DFT results

- La2Cu (#12): a learned potential, harmonic, on a structure that the potential relaxed and DFT didn't minimum optical mode frequency at Γ from a machine-learning force field (MLFF, imaginary modes negative) 51 1/cm, maximum phonon frequency at Γ from a machine-learned interatomic potential (no NAC) 179 1/cm, lowest cell-doubling zone-boundary phonon frequency (MLIP, imaginary modes shown as negative) 30 1/cm, imaginary soft-mode frequency from an ML potential (most negative value, 0 if none) 0 1/cm, highest phonon wavenumber calculated with a machine-learning force field 181 1/cm, ⟨ω_ph⟩ (ML potential) 90 1/cm
- Th2CSb (R-3m): vdW-DF3-opt2 net magnetization 0.0 μB/atom
- BaCd2 (Imma): rev-vdW-DF2 crystal density 6.42 g cm⁻³, energy relative to competing phases -37 meV atom⁻¹, DOS at E_F 0.59 per eV per atom
- NaBaRhH4 (#129): r2SCAN highest zone-centre vibrational wavenumber excluding the longitudinal-optical (LO) shift 1808 1/cm, wavenumber of the most intense infrared absorption band 1460 1/cm, IR intensity ratio I_max/ΣI 82 %, maximum IR mode intensity 3487 km/mol per formula unit, total integrated infrared absorption intensity per unit volume 39.09 km/mol per Å³
- sodium bismuth fluoride (NaBiF4) (#143): G0W0 with spin-orbit coupling theoretical E_gap 6.9 eV
- SrCa3Sb2O (#44): r2SCAN (remark: without LO-TO splitting) top zone-centre optical mode 373 1/cm
- bismuth sulfobromide (BiSBr) (#12): r²SCAN+rVV10 crystal density 6.34 g cm⁻³, energy relative to competing phases 30 meV atom⁻¹, E_coh 2.99 eV atom⁻¹ [lab value: BiSBr (Pnma): density = 6.83 g/cm³ (298 K, X-ray)]
- palladium diselenide (PdSe2) (#14): r²SCAN+rVV10 E_form -0.3 eV atom⁻¹